Calculations on Cu5Co7 in P3m1 with r²SCAN yield a net magnetic moment μ of 1.05 μB/atom.
With r2SCAN+D3(BJ)-ATM, we obtain for orthorhombic AlCuPt₂ in Cmmm, #65 a density of states within about 0.2 eV of the Fermi energy of 0.277 states/eV per atom, a ⟨v_F⟩ of 8.080 10⁵ m/s and an energy relative to the P4/mmm phase of 39.89 meV per atom.
With PBEsol+D3, we obtain for CuH in P63mc (-2.4% biaxial strain in the (0001) plane) a calculated E_g^dir of 1.559 eV.
Calculations on orthorhombic ordered In₀.₄Ga₀.₆As in Imm2, #44 (biaxially strained by +1% in the (001) plane) with GW (G0W0 from HSE06) yield a calculated E_g^dir of 0.909 eV. Experiment gives In0.4Ga0.6As (alloy, F-43m) a band gap of 0.9 eV (polycrystal, direct, n-type, extrapolated to 0 K, optical absorption).